HfMo2 (Fd-3m); HSE06 hybrid DFT; density of states within about 0.2 eV of the Fermi level 0.377 states/eV per atom
Ba3Zn2Pb2Ge2 (No. 8), on the lattice of Ba3Zn2Sn2Pb2; r²SCAN+SOC; density of states within about 0.2 eV of the Fermi level 0.185 states/eV per atom
BaCaIrZn6 (P3m1); r2SCAN meta-GGA; density of states within about 0.2 eV of the Fermi level 0.407 states/eV per atom
FeRh4AuGa2 (P4/mmm), +3% biaxial strain in the (001) plane; DFT (PBEsol); density of states within about 0.2 eV of the Fermi level 0.634 states/eV per atom; spin polarisation near the Fermi level -23.80 %; largest spin moment on one atom 3.143 μB; magnetocrystalline anisotropy (positive for an easy axis) -0.018 meV/atom; magnetocrystalline anisotropy per volume (positive for an easy axis) -0.203 MJ/m³; orbital moment of the most magnetic element 0.060 μB
Ca2FePbO6 (I4/m); vdW-DF-cx (remark: not the ground state); density of states within about 0.2 eV of the Fermi level 0.491 states/eV per atom; spin polarisation near the Fermi level -58.07 %; largest spin moment on one atom 2.104 μB
ZnSnGePAs (No. 1); SOGGA; density of states within about 0.2 eV of the Fermi level 0.038 states/eV per atom
Ti2Co7 (No. 12); r²SCAN+rVV10 (remark: doubtful); density of states within about 0.2 eV of the Fermi level 0.890 states/eV per atom; spin polarisation near the Fermi level -47.19 %; largest spin moment on one atom 1.822 μB
VTiTaSi3 (Imm2); MS2; density of states within about 0.2 eV of the Fermi level 0.664 states/eV per atom
Al3IrO (No. 167); DFT (PBEsol); density of states within about 0.2 eV of the Fermi level 0.262 states/eV per atom
CoFe2Zn (No. 99); DFT (PBEsol); density of states within about 0.2 eV of the Fermi level 0.981 states/eV per atom; mean Fermi velocity 1.909 10⁵ m/s; spin polarisation near the Fermi level -53.49 %; largest spin moment on one atom 2.521 μB
PdCo2Pt5Ni2 (No. 10); optB86b-vdW; density of states within about 0.2 eV of the Fermi level 1.200 states/eV per atom; spin polarisation near the Fermi level -45.17 %; largest spin moment on one atom 1.859 μB
Zr2GeC MAX phase (P63/mmc); r2SCAN meta-GGA; density of states within about 0.2 eV of the Fermi level 0.361 states/eV per atom; shear modulus (Hill average) 91.72 GPa; Young's modulus (Hill average) 229.2 GPa; elastic constant C11 263.0 GPa; elastic constant C12 83.65 GPa; elastic constant C13 103.0 GPa